Calculated properties

We ran revTPSS on Zn<sub>2</sub>SnSe<sub>4</sub> (P-42m, #111) and found that its theoretical band gap is 0.5 eV.
We ran r2SCAN+D3(BJ) on the Ca<sub>6</sub>Zn<sub>5</sub>Sn(001) surface (Immm, #71) (slab thickness = 7.7 Å) and found that its DOS near E<sub>F</sub> (about ±0.2 eV) is 0.728 states/eV per atom.
We ran r2SCAN+rVV10 on substitutional Bi on the Ti site (site 2 of 3) in Ti<sub>2</sub>CrN<sub>3</sub> (C2/m, #12) (with 8.33% bismuth) (remark: doubtful) and found that its DOS near E<sub>F</sub> (about ±0.4 eV) is 0.360 states/eV per atom, its DOS spin polarization near E<sub>F</sub> is -20.54 %, its total magnetic moment per cell is 9.436 μ_B and its largest single-site spin moment (m<sub>max</sub>) is 2.291 μ_B.
We ran DFT (LDA) on a sheet of LiH2N (C2/c) (1 layer) and found that its direction-averaged hole mass m<sub>h</sub> (harmonic mean) is 1.019 m_e.
When neutral antisite Mo on the Cr sublattice in CrMoF<sub>6</sub> (R-3, #148) (calculated in a cell of 32 atoms) is calculated with DFT (LDA), the total magnetic moment per cell is 24 μ_B and the largest single-site spin moment (m<sub>max</sub>) is 2.919 μ_B.
When InAl<sub>2</sub>BP<sub>4</sub> (Amm2, #38) is calculated with DFT-PBEsol, the V/N is 19 Å³/atom.
We ran DFT-r2SCAN on a neutral missing Ge atom (next to 2 Au and 1 Ge) in Ba<sub>3</sub>Au<sub>2</sub>Ge<sub>4</sub> (C2/m, #12) (calculated in a cell of 27 atoms) and found that its average outward breathing displacement of the defect's nearest neighbours is 0.248 Å and its maximum displacement of a host atom from its unrelaxed position is 0.375 Å.
When S substituting for N (next to 5 Hf and 1 Ti) in Hf2TiN3 (P21/m) (1 in 12) is calculated with DFT-PBEsol (remark: doubtful: two programs disagree under PBEsol), the substitution energy E<sub>sub</sub> is 2.9 eV.
When RbKPtTe<sub>2</sub> (Imm2, #44) is calculated with GW (G₀W₀@r2SCAN), the theoretical largest gap near E<sub>F</sub> is 1.933 eV and the theoretical occupied-unoccupied gap is 1.933 eV.
We ran DFT-r2SCAN on RbScTe<sub>2</sub> (P6<sub>3</sub>/mmc, #194) and found that its V/N is 34 Å³/atom.
We ran DFT-HSE06 on the FePd<sub>2</sub>Au(110) surface (P4/mmm, #123) (slab thickness = 3.9 Å) and found that its electron work function is 5.0 eV.
When the Ca<sub>2</sub>Cu<sub>3</sub>Ga(10-10) surface (P6<sub>3</sub>/mmc, #194) (slab thickness = 13.8 Å) is calculated with DFT-r2SCAN, the surface energy per unit area is 0.8 J/m2.